Simulation summary

Within HSE12, a (10-10) film of BaRh2In (about 12 Å thick (on the ordered crystal's own axes), with Ir for the outermost Rh) is found to have a calculated Eg of 0.0 eV.